Simulation summary

Task: estimate the r2SCAN+rVV10 result for ZrO2 in the antipolar Pbca structure, dual-substituted on the cation sublattice with 6.25% Mg and 12.5% Nb (fully relaxed, single Zr26Nb4Mg2O64 SQS).
Answer: mean q_B(Nb) 2.87 e, mean q_B(Zr) 2.69 e, mean q_B(Mg) 1.78 e and mean q_B(O) -1.33 e

Q: What does r2SCAN+rVV10 give for Sr+Nb co-substituted ZrO2 with the tetragonal P42/nmc structure (cation-site fractions: 6.25% Sr, 12.5% Nb) (fully relaxed, single Zr26Nb4Sr2O64 SQS) (remark: the tetragonal cell is distorted, and is tetragonal only on average)?
A: The mean q_B(Nb) is 2.86 e, the mean q_B(Zr) is 2.69 e, the mean q_B(Sr) is 1.60 e and the mean q_B(O) is -1.32 e.